Computed values

- Hf2S3Se [C2/m]: GW (G₀W₀@PBEsol) calculated VBM–CBM gap 1.42 eV